Computed values

Q: What does r²SCAN give for YPd4CuIn2 (No. 166)?
A: The nearest neighbours (Pd–Cu) is 2.56 Å, the nearest neighbours (Pd–In) is 2.73 Å and the nearest neighbours (Y–Pd) is 2.93 Å.

Q: What does HSE give for Eu(SeO3)Cl (Pnma)?
A: The calculated band gap is 2.72 eV.

Q: What does r2SCAN+rVV10 give for Sn2Sb2Se5 (P-3m1)?
A: The hole mass (in the ab plane) is 0.34 m_e and the hole mass (along c) is 0.18 m_e.

Task: estimate the r²SCAN result for TiNbMoPd (P4mm).
Answer: electrons per atom (filled shells, Pd 4d) 9.2 and band centre from the Fermi level (filled shells, Pd 4d) -3.98 eV

Task: estimate the r²SCAN result for ScHfIrPd (F-43m).
Answer: volume 17.5 Å³ per atom

Q: What does r2SCAN+U give for Bi5V2O12 (C2)?
A: The hole mass (along b) is 2.4 m_e and the hole mass (at 7° from c) is 31 m_e.

Task: estimate the r²SCAN result for Sc2BiSe (No. 166).
Answer: field gradient Vzz (Sc) -0.10 ×10²¹ V/m², field gradient's asymmetry (Sc) 0.00, quadrupole coupling size (Sc) 0.518 MHz, highest NQR line (Sc) 0.111 MHz, field gradient Vzz (Bi) -3.93 ×10²¹ V/m² and field gradient's asymmetry (Bi) 0.00

Task: estimate the r²SCAN result for Ni15Al4Sb (No. 123).
Answer: log moment slope with log volume 1.48 and hydrostatic bulk modulus 199 GPa